First-principles data

compound, symmetry, system, method, remark, computed bandgap [eV]
Li2SiS3, "Cmc21, #36", -, SOGGA11, -, 3.36
ZrHf2Ru, "P4mm, #99", in the ZrTa2Ru lattice, DFT-HSE06, -, 0.00
Ta2GaB, "Cm, #8", -, DFT-HSE06, -, 0.00
HfPtRhIn, "F-43m, #216", -, DFT-HSE06, -, 0.00
diiron silicide (Fe2Si), "P-3m1, #164", +2.25% [0001]/[11-20] shear strain, SCAN+rVV10, doubtful, 0.00
ordered Na0.5Li1.5BF5, "C2/m, #12", -, DFT-HSE06, -, 9.58
PbAs2Te4, "R-3m, #166", -, sX-LDA, -, 0.57
SrPbZn2O2S2, "P3m1, #156", -, mBEEF, -, 2.92
Bi3SbS4Br4, "P1, #1", "+2.4% biaxial strain in (100), no Poisson relaxation", HSE06+D3(BJ), -, 2.06
NbCo4Al, "F-43m, #216", +1.5% [001] uniaxial strain, DFT-HSE06, -, 0.00
AgTlS, "P4/nmm, #129", -, vdW-DF2, -, 0.55
Rb3K2AgBiSb, R3m, -, revPBE0, -, 1.52